First-principles data

We ran PBE0-D3(BJ)//ωB97X-D3(BJ) on the gas-phase ion-pair formation e⁻ + WCl5(NEt2) → WCl4(NEt2)⁺ + Cl⁻ + e⁻ (remark: not checked against measurements) and found that its thermochemical onset at 0 K is 6.22 eV.

We ran PBE0-D3(BJ)//ωB97X-D3(BJ) on the gas-phase dissociative electron attachment e⁻ + LaCp2(SH) → LaCp(SH) + Cp⁻ (remark: not checked against measurements) and found that its thermochemical onset at 0 K is 2.59 eV.

When the gas-phase dissociative electron attachment e⁻ + TaCl4(hfac) → TaCl4⁻ + hfac (hfac: hexafluoroacetylacetonato) is calculated with r2SCAN-D4//ωB97X-D3(BJ) (remark: not checked against measurements; a ground state's spin is unsure), the thermochemical onset at 0 K is 2.61 eV.

When the electron-induced loss of a singly charged chlorine cation from gas-phase WCl₅(NH₂) leaving neutral WCl₄(NH₂) and 2 free electrons is calculated with CCSD(T)//ωB97X-D3(BJ) (remark: not checked against measurements; some of this molecule's thresholds have a large triples correction), the thermochemical onset at 0 K is 14.83 eV.

When the gas-phase ion-pair formation e⁻ + AlMe3(PMe3) → AlMe3⁻ + PMe3⁺ + e⁻ is calculated with CCSD(T)//ωB97X-D3(BJ) (remark: not checked against measurements), the thermochemical onset at 0 K is 8.79 eV.

We ran ωB97M-V//ωB97X-D3(BJ) on the gas-phase dissociative ionization e⁻ + Co(MeCp)(C4H6) → Co(MeCp)⁺ + 1,3-C4H6 + 2 e⁻ (ligand: butadiene) (remark: not checked against measurements; the double hybrid and the other functionals disagree) and found that its thermochemical onset at 0 K is 8.83 eV.

We ran B2GP-PLYP-D3(BJ)//ωB97X-D3(BJ) on dissociative electron attachment to gas-phase Sb(NCO)₃ producing Sb(NCO)₂⁻ and NCO (remark: not checked against measurements) and found that its thermochemical onset at 0 K is 1.43 eV.

When the gas-phase dissociative ionization e⁻ + PCl2(NHtBu) → PCl(NHtBu)⁺ + Cl + 2 e⁻ is calculated with CCSD(T)//ωB97X-D3(BJ) (remark: not checked against measurements), the thermochemical onset at 0 K is 9.97 eV.

We ran PBE0-D3(BJ)//ωB97X-D3(BJ) on the gas-phase dissociative electron attachment e⁻ + GeMe3(NiPr2) → GeMe2(NiPr2)⁻ + CH3 (remark: not checked against measurements) and found that its thermochemical onset at 0 K is 1.90 eV.

We ran B2GP-PLYP-D3(BJ)//ωB97X-D3(BJ) on the gas-phase ion-pair formation e⁻ + WCl5(NHtBu) → WCl4(NHtBu)⁺ + Cl⁻ + e⁻ (remark: not checked against measurements) and found that its thermochemical onset at 0 K is 6.38 eV.

We ran r2SCAN-D4//ωB97X-D3(BJ) on the gas-phase ion-pair formation e⁻ + LaCl2(OtBu) → LaCl2⁺ + OtBu⁻ + e⁻ (remark: not checked against measurements) and found that its thermochemical onset at 0 K is 9.08 eV.

When the gas-phase ion-pair formation e⁻ + AcOtBu → (CH3)3COC(O)CH2⁺ (rearranged) + H⁻ + e⁻ (parent molecule: tert-butyl acetate) is calculated with CCSD(T)//ωB97X-D3(BJ) (remark: not checked against measurements), the thermochemical onset at 0 K is 11.40 eV.

When the gas-phase ion-pair formation e⁻ + Hf(MeCp)Me → Hf(MeCp)⁺ + CH3⁻ + e⁻ is calculated with CCSD(T)//ωB97X-D3(BJ) (remark: not checked against measurements; a ground state's spin is unsure), the thermochemical onset at 0 K is 8.95 eV.

When the gas-phase dissociative ionization e⁻ + SeCl(OtBu) → Se(OtBu)⁺ + Cl + 2 e⁻ is calculated with ωB97M-V//ωB97X-D3(BJ) (remark: not checked against measurements), the thermochemical onset at 0 K is 10.85 eV.

We ran CCSD(T)//ωB97X-D3(BJ) on the gas-phase dissociative ionization e⁻ + SiCl(NMe2)2 → SiCl(NMe2) + NMe2⁺ (rearranged) + 2 e⁻ (remark: not checked against measurements) and found that its thermochemical onset at 0 K is 7.68 eV.

We ran ωB97M-V//ωB97X-D3(BJ) on the gas-phase dissociative ionization e⁻ + YPhCl2 → YCl2 + Ph⁺ + 2 e⁻ (remark: not checked against measurements) and found that its thermochemical onset at 0 K is 11.58 eV.